Simulation summary

At the MACE-MPA-0 (machine-learned potential) level, IrAuS4 (P2/m) shows a formation energy of -0.19 eV per atom. At the HSE06 hybrid DFT level, monoclinic HfCdSiO$_{5}$ (C2/c) shows a formation energy of -2.81 eV per atom. At the DFT (PBEsol) level, ZrNi2Al5 (I4/mmm) shows a formation energy of -0.61 eV per atom. At the r2SCAN meta-GGA level, cubic SnO$_{2}$ (stannic oxide) (Fd$\bar{3}$m) shows a formation energy of -1.63 eV per atom. In experiments on SnO2 (tetragonal, P42/mnm), the formation enthalpy is -580.7 kJ/mol (298 K). According to r2SCAN meta-GGA, LaBaO2Br (I4mm) has a formation energy of -3.24 eV per atom. According to DFT-LDA, trigonal H$_{2}$Zn$_{2}$O$_{3}$ (P$\bar{3}$m1) has a formation energy of -1.54 eV per atom. At the vdW-DF3-opt2 level, hexagonal HfTe$_{2}$ (hafnium ditelluride) (P6$_{3}$mc) shows a formation energy of -0.81 eV per atom. At the rVV10 level, Li2CdGeSe2Te2 (Ama2) (remark: doubtful: it includes the strain energy of another functional's geometry) shows a formation energy of -0.50 eV per atom. According to DFT (PBEsol), monoclinic Al$_{6}$CoWTi (P2) has a formation energy of -0.16 eV per atom. At the SCAN level, monoclinic PtZr$_{2}$HfS$_{8}$ (P2/m) (remark: doubtful: it includes the strain energy of another functional's geometry) shows a formation energy of -1.44 eV per atom. At the MACE-MPA-0 (machine-learned potential) level, Nb2WTa5 (Imm2) shows a formation energy of -0.02 eV per atom. According to HSE06 hybrid DFT, rhombohedral Al$_{3}$Cu$_{4}$ (R3) has a formation energy of -0.14 eV per atom. At the DFT (PBEsol) level, monoclinic TaSc$_{2}$C$_{2}$ (C2/c) shows a formation energy of -0.66 eV per atom. At the r2SCAN meta-GGA level, tetragonal ordered Cd$_{0.2}$Zn$_{0.8}$Se (I4/mmm) shows a formation energy of -0.53 eV per atom. According to DFT (PBEsol), monoclinic NbTa$_{4}$CrC$_{6}$ (P2/m) has a formation energy of -0.51 eV per atom. At the DFT (PBEsol) level, orthorhombic Al$_{2}$Pb$_{2}$O$_{5}$ (Immm) shows a formation energy of -1.81 eV per atom.